{"compound": "(100)-oriented ordered Hf₀.₅Ti₀.₅O₂ surface", "space_group": "Pmn2₁, #31", "system": "7.8 Å thick film", "method": "DFT (PBE)", "ionization energy [eV]": 7.38}
{"compound": "CrSBr", "space_group": "Pmmn, #59", "system": "sheet, 2-layer-thick film", "method": "DFT-LDA", "ionization energy [eV]": 5.90}
{"compound": "(112̄0)-oriented ZnSiN₂ surface", "space_group": "P3m1, #156", "system": "9.2 Å thick film", "method": "DFT (PBE)", "ionization energy [eV]": 5.14}
{"compound": "(0001)-oriented beta-Si₃N₄ surface", "space_group": "P6₃/m, #176", "system": "4.4 Å thick film", "method": "HSE06@PBE", "ionization energy [eV]": 6.75}
{"compound": "(101̄0)-oriented wurtzite BeO surface", "space_group": "P6₃mc, #186", "system": "7.0 Å thick film", "method": "AM05", "ionization energy [eV]": 7.45}
{"compound": "AlAs", "space_group": "Pa-3", "system": "(001) surface, 7.0 Å film", "method": "HSE06@PBE", "ionization energy [eV]": 5.99, "measured": "AlAs (F-43m): ionisation energy 6 eV"}
{"compound": "ScCdInO4", "space_group": "R3m", "system": "(11-20) surface, 5.1 Å film", "method": "PBE0+D3(BJ)-ATM", "ionization energy [eV]": 6.53}
{"compound": "(112̄0)-oriented wurtzite InSb surface", "system": "7.0 Å thick film", "method": "DFT (PBEsol)", "ionization energy [eV]": 4.84, "measured": "InSb (F-43m): ionisation energy 4.77 eV (photothreshold)"}
{"compound": "Zr₃Cl₄F₂", "system": "sheet", "method": "DFT (PBEsol)", "ionization energy [eV]": 4.05}
{"compound": "SnGe₃S₂Se₆", "system": "sheet", "method": "DFT (PBE)", "remark": "doubtful", "ionization energy [eV]": 5.64}
{"compound": "ThTe₂I₂", "space_group": "C2/m, #12", "system": "sheet, 2-layer-thick film", "method": "rVV10", "ionization energy [eV]": 5.53}
{"compound": "TiPBr", "system": "neutral antisite P on the Ti sublattice in a sheet, supercell of 36 atoms", "method": "HSE06 hybrid DFT", "remark": "doubtful", "ionization energy [eV]": 4.91}
{"compound": "(010)-oriented CdZn₂Se₃ surface", "space_group": "Imm2, #44", "system": "12.5 Å thick film", "method": "DFT (PBE)", "ionization energy [eV]": 5.72}
{"compound": "ZnGeN2", "space_group": "R3m", "system": "(11-20) surface, 8.1 Å film", "method": "DFT (PBE)", "ionization energy [eV]": 5.47}
{"compound": "(112̄0)-oriented CdZnSSe surface", "space_group": "P3m1, #156", "system": "8.2 Å thick film", "method": "PBEsol+D3(BJ)", "ionization energy [eV]": 6.03}
{"compound": "(001)-oriented θ-Al₂O₃ surface", "system": "16.4 Å thick film", "method": "DFT (PBE)", "ionization energy [eV]": 6.62}
{"compound": "(111)-oriented CaCl₂ surface", "space_group": "Fm3̄m, #225", "system": "7.6 Å thick film", "method": "DFT (PBEsol)", "ionization energy [eV]": 7.34}
{"compound": "(100)-oriented LaCuOSe surface", "space_group": "P4/nmm, #129", "system": "4.0 Å thick film", "method": "r2SCAN meta-GGA", "ionization energy [eV]": 4.04}
{"compound": "orthorhombic tridymite (SiO₂)", "space_group": "C222₁, #20", "system": "(110) face, 4.4 Å thick film", "method": "WC", "ionization energy [eV]": 8.12, "measured": "SiO2 (amorphous): ionisation energy 9.4 eV"}
{"compound": "beta-Li2SO4", "space_group": "P21/c", "system": "(001) surface, 8.0 Å film", "method": "DFT (PBE)", "ionization energy [eV]": 6.97}
{"compound": "(010)-oriented Hg₂ZnTe₃ surface", "space_group": "Imm2, #44", "system": "20.6 Å thick film", "method": "HSE06 hybrid DFT", "ionization energy [eV]": 5.36}
{"compound": "GeSb2SeTe3", "space_group": "R3m", "system": "sheet, 2 layers", "method": "r2SCAN meta-GGA", "remark": "doubtful", "ionization energy [eV]": 4.79}
{"compound": "2H-WTe₂", "space_group": "P6₃/mmc, #194", "system": "sheet, 4-layer-thick film", "method": "HSE06@PBE", "remark": "doubtful: the step to a band edge, which was taken from another method's bands, may not hold here", "ionization energy [eV]": 4.71}
{"compound": "(0001)-oriented hexagonal Na₃Sb surface", "system": "19.1 Å thick film", "method": "SCAN", "ionization energy [eV]": 2.90, "measured": "Na3Sb (P63/mmc): ionisation energy 3.1 eV (film, effective photoemission threshold of photocathode)"}